Simulation summary

Within LDA (VWN), Fe<sub>2</sub>PtPd<sub>5</sub> [P4/mmm] is found to have a net magnetic moment μ of 1.05 μB/atom. CuCoNi<sub>2</sub> [F-43m] was studied in AM05, where its net magnetic moment μ equals 0.64 μB/atom.